Formula & Symmetry & Functional & Bulk modulus B$_{0}$ [GPa] \\
\hline
Al$_{4}$SSe$_{2}$Te & Pm, No. 6 & HSE06+D3(BJ) & 34 \\
CoSe$_{2}$Zr$_{6}$ & P$\bar{6}$2m, No. 189 & GGA-PBEsol & 134 \\
In2Al3P5 & I-4m2 & DFT-LDA & 81 \\
Ge$_{4}$IrRu & P4/mmm, No. 123 & GGA-PBEsol & 150 \\
AlCuNiTi & P$\bar{6}$m2, No. 187 & SevenNet-l3i5 (machine-learned potential) & 133 \\
Zr4TiV3As4 & C2/m & PET-MAD-S 1.6 (machine-learned potential) & 127 \\
AlCuRhSc & F$\bar{4}$3m, No. 216 & GGA-PBEsol & 145 \\
AlNb$_{2}$V$_{3}$ & R$\bar{3}$m, No. 166 & GGA-PBEsol & 183 \\